Task: estimate the r2SCAN result for the (11-20) surface of Ba2Zn2O2SeTe (space group P3m1) (8.4 Å film).
Answer: electron affinity 1.77 eV

Task: estimate the PBEsol result for a tetragonal AgBiF4(1 0 1) slab (space group P4/mmm, no. 123) (9.8 Å film).
Answer: electron affinity 4.18 eV

Q: What does HSE06 give for a monoclinic Ba2CuP2O8(0 0 1) slab (space group C2/m, no. 12) (6.6 Å film) (remark: not the ground state)?
A: The electron affinity is 3.01 eV.

Q: What does PBEsol give for the (010) surface of Cs2Cd2OSe2 (space group C2/m) (4.3 Å film)?
A: The electron affinity is 1.55 eV.

Q: What does HISS+SOC give for a vanadium-on-Nb substitution in a sheet of NbOBr2 (1 in 8)?
A: The electron affinity is 4.31 eV.

Q: What does rVV10 give for a 2D form of trigonal SbSeCl (space group P3m1, no. 156) (2 layers) (remark: doubtful)?
A: The electron affinity is 4.63 eV.

Q: What does PBEsol give for a trigonal Al2GaB3N6(10-10) slab (space group P31m, no. 157) (4.3 Å film)?
A: The electron affinity is 3.18 eV.

Q: What does BLYP give for an orthorhombic PbClBr(1 1 0) slab (space group Pnma, no. 62) (7.8 Å film)?
A: The electron affinity is 3.23 eV.